Compound, Case, Theory, Zero-point vibrational energy correction to the barrier from the adsorbed state [eV]
Si(110) with every top Si atom bearing a single H, "etch step I(g) → I (on its neighbour Si), with the surface's Si-Si parted (the first reaction of I• near the Si-Si chain bond of (*Si)(*SiH)2SiI), cell area 1.25 nm²", r2SCAN+rVV10, 0.02